Simulation summary

Task: estimate the DFT (r2SCAN) result for Ir on Hf's site in monoclinic HfO2 (P21/c) (in its lowest form at each charge) (remark: the spin is unsure; not checked against measurements).
Answer: lowest eigenvalue of the elastic dipole tensor in charge state +1, with the Fermi level at the VBM (positive for lattice expansion) -8.2 eV, middle eigenvalue of the elastic dipole tensor, charge state +1, EF at the valence band maximum (positive for lattice expansion) -7.3 eV and highest principal component of the elastic dipole tensor, P_max (charge state +1, Fermi level at the valence band maximum, positive for expansion of the host) -3.6 eV

Task: estimate the DFT (r2SCAN) result for the Ni interstitial in wurtzite GaN (most stable geometry for each charge state) (remark: not checked against measurements).
Answer: lowest eigenvalue of the elastic dipole tensor in charge state +2, with the Fermi level at the VBM (positive for lattice expansion) 6.4 eV, middle eigenvalue of the elastic dipole tensor, charge state +2, EF at the valence band maximum (positive for lattice expansion) 16.1 eV and highest principal component of the elastic dipole tensor, P_max (charge state +2, Fermi level at the valence band maximum, positive for expansion of the host) 16.1 eV